{"compound": "β-PtO2", "system": "n-type conduction", "method": "HSE06 + spin-orbit coupling", "Seebeck coefficient α for a doping density of 1e+18/cm³ at 600 K [μV K⁻¹]": -802, "Seebeck coefficient α for a doping density of 1e+19/cm³ at 600 K [μV K⁻¹]": -603, "Seebeck coefficient α for a doping density of 1e+20/cm³ at 600 K [μV K⁻¹]": -405, "Seebeck coefficient α for a doping density of 1e+21/cm³ at 600 K [μV K⁻¹]": -209}